{"compound": "TaPd", "space_group": "P4/mmm", "system": "(110) surface, 9.8 Å film", "method": "DFT-PBEsol", "surface energy γ [J m⁻²]": 2.63}
{"compound": "IrMoO6Ru(11-20) surface", "space_group": "No. 156", "system": "d_slab = 6.9 Å", "method": "SevenNet-l3i5 (machine-learned potential)", "surface energy γ [J m⁻²]": 1.35}
{"compound": "TaNbMoMn", "space_group": "F-43m", "system": "(110) surface, 4.4 Å film", "method": "DFT-PBEsol", "surface energy γ [J m⁻²]": 2.85}
{"compound": "BGaInSb3(100) surface", "space_group": "No. 44", "system": "d_slab = 8.3 Å", "method": "DFT-PBEsol", "surface energy γ [J m⁻²]": 0.49}
{"compound": "Cd3Hg2S4Se(100) surface", "space_group": "No. 119", "system": "d_slab = 8.3 Å", "method": "HISS", "remark": "doubtful: it includes the strain energy of another functional's geometry", "surface energy γ [J m⁻²]": 0.34}
{"compound": "Mo2TaTi(001) surface", "space_group": "No. 63", "system": "d_slab = 4.5 Å", "method": "r²SCAN+SOC", "remark": "doubtful: it includes the strain energy of another functional's geometry", "surface energy γ [J m⁻²]": 2.63}
{"compound": "Mg2Se4TeZn3(11-20) surface", "space_group": "No. 160", "system": "d_slab = 8.2 Å", "method": "WC", "remark": "doubtful: it includes the strain energy of another functional's geometry", "surface energy γ [J m⁻²]": 0.40}
{"compound": "Ni2PtRu(110) surface", "space_group": "No. 123", "system": "d_slab = 5.6 Å", "method": "PET-OMat-S (machine-learned potential)", "surface energy γ [J m⁻²]": 2.38}
{"compound": "CoMnZn2(100) surface", "space_group": "No. 139", "system": "d_slab = 5.5 Å", "method": "DFT-PBEsol", "surface energy γ [J m⁻²]": 1.85}
{"compound": "magnesium hexafluorostannate(11-20) surface", "space_group": "No. 148", "system": "d_slab = 5.3 Å", "method": "DFT-PBEsol", "remark": "doubtful: the cells may differ in a second way, such as a distortion that only some of them made, so their differences needn't come from the stated change", "surface energy γ [J m⁻²]": 0.52}
{"compound": "Mo4TaW3(100) surface", "space_group": "No. 71", "system": "d_slab = 7.9 Å", "method": "PET-OMat-S (machine-learned potential)", "surface energy γ [J m⁻²]": 3.51}
{"compound": "CP2Sc4(100) surface", "space_group": "No. 55", "system": "d_slab = 12.9 Å", "method": "SCAN+rVV10", "remark": "doubtful: it includes the strain energy of another functional's geometry", "surface energy γ [J m⁻²]": 1.86}
{"compound": "Na3AuO2", "space_group": "P42/mnm", "system": "(100) surface, 4.8 Å film", "method": "DFT-HSE06", "surface energy γ [J m⁻²]": 0.52}
{"compound": "AcOPZn(100) surface", "space_group": "No. 129", "system": "d_slab = 6.1 Å", "method": "DFT-PBEsol", "surface energy γ [J m⁻²]": 1.02}
{"compound": "Ba2CdSb2(100) surface", "space_group": "No. 36", "system": "d_slab = 4.9 Å", "method": "DFT (LDA)", "remark": "doubtful: it includes the strain energy of another functional's geometry", "surface energy γ [J m⁻²]": 0.60}
{"compound": "AlSi2Y(10-11) surface", "space_group": "No. 164", "system": "d_slab = 16.9 Å", "method": "MACE-MPA-0 (machine-learned potential)", "surface energy γ [J m⁻²]": 1.36}